compound & symmetry & case & theory & result \\
\hline
Ir$_{2}$Mo$_{5}$Ti & P$\bar{4}$m2, tetragonal & - & MS1 & mean density of states in a window of roughly ±0.2 eV centred on E$_{F}$ 0.941 states/eV per atom \\
InSe (indium(II) selenide) & - & 2D slab & PBEsol+D3(BJ) & electron affinity χ 4.18 eV \\